DFT results

We ran r²SCAN+D4 on antimony pentachloride [P63/mmc, no. 194] (at 1.5 GPa) and found that its me* is 0.36 m_0.